Zr2GeP3 (P-4m2, tetragonal) / PET-MAD-S 1.6 (machine-learned potential) / min. optical phonon freq. at Γ (imag. as negative): 92.85 cm-1